DFT results

InGeO3 (space group No. 162), substitutional Pb impurity at the Ge site, site fraction 1/6 by PBEsol+D3 (remark: doubtful: it includes the strain energy of another functional's geometry) => substitution energy 2.1 eV
HfZr3WC5 (space group No. 160) by optPBE-vdW (remark: doubtful: the cells may differ in a second way, such as a distortion that only some of them made, so their differences needn't come from the stated change) => density of states within about 0.4 eV of the Fermi level 0.236 states/eV per atom
Mg3Zn3S4Te2 (space group P3m1), Br substituting for S (site 2 of 4), 1 in 12 by r2SCAN => lattice constant a 4.122 Å, lattice constant c 20.29 Å, mean distance from the doped site to its 4 nearest neighbours 2.786 Å, change in volume per atom 2.936 %
Pt6Ni5Al(100) (space group No. 12), film thickness 6.5 Å by r2SCAN => net moment 0.5 μB/atom
VWAsP (space group Pmn21) by rMS-RPBEl => density of states within about 0.2 eV of the Fermi level 0.594 states/eV per atom
InGa3N2As2 (space group No. 6), substitutional Sn impurity at the As site (next to 3 Ga and 1 In), site fraction 1/8 by LDA => density of states within about 0.4 eV of the Fermi level 0.147 states/eV per atom
BeTlBr3 (space group C2/m) by LDA => calculated smallest direct gap 3.650 eV
NaAg2BiBr6 (space group R3), Pt substituting for Na, 1 in 4 by PBEsol => substitution energy 4.6 eV
Cr2B (space group I4/mcm), S substituting for B, 1 in 8 by PBEsol => substitution energy 0.8 eV
Zn2HgS3 (space group No. 36) by Stillinger-Weber (force field) => elastic Debye temperature 229.3 K
Ti3Ru4Al (space group No. 69) by PBEsol => density of states within about 0.4 eV of the Fermi level 0.443 states/eV per atom
AuCu4MgZn3 (space group No. 42) by SevenNet-l3i5 (machine-learned potential) => volume 14 Å³/atom
AgCu6 (space group No. 148), substitutional Zn impurity at the Ag site, site fraction 1/4 by PBEsol => substitution energy -0.6 eV
In4AlP4Sb(100) (space group No. 119), film thickness 4.2 Å by HSE06 => electron affinity 3.4 eV
SrMn2F6(10-11) (space group No. 162), film thickness 3.5 Å by PBEsol (remark: doubtful: the result may have an error that comes from the set-up or the analysis) => largest spin moment on one atom 4.201 μB
Mg4Pt2PdAg(11-20) (space group No. 166), film thickness 6.7 Å by PBEsol => surface energy 1.2 J/m2
ScAsS (space group No. 129), neutral Sc vacancy, 48-atom simulation cell by r2SCAN => mean outward shift of the defect site's first shell of neighbours 0.032 Å, largest shift of a host atom 0.096 Å
SnGe4C (space group Cm) by PET-OMAD-S (machine-learned potential) => energy of formation 0.4 eV/atom
Cr2ZnC (space group No. 166) by r2SCAN => volume 11 Å³/atom
Si5CGe4 (space group No. 82), substitutional vanadium impurity at the Si site (next to 1 C), site fraction 1/15 by LDA => net spin moment of the cell 1 μB, largest spin moment on one atom 0.855 μB
CoPt3 (space group P-6m2), Fe substituting for Co, 1 in 9 by HSE12s => density of states within about 0.4 eV of the Fermi level 0.538 states/eV per atom, spin polarisation near the Fermi level -17.64 %, net spin moment of the cell 29.02 μB, largest spin moment on one atom 3.866 μB
CdZn4Te5 (space group No. 8) by PBEsol => energy of formation -0.4 eV/atom
YGa3 (space group No. 221) by vdW-DF-cx => calculated band gap 0.0 eV
Li2TlAsS4(100) (space group No. 121), film thickness 16.5 Å by rev-vdW-DF2 => calculated band gap 1.5 eV